DFT results

PET-OMAD-S (machine-learned potential) predicts that Sr2ZnGa3Al4 (space group P-4m2, no. 115) has a ΔEf of -0.34 eV/atom.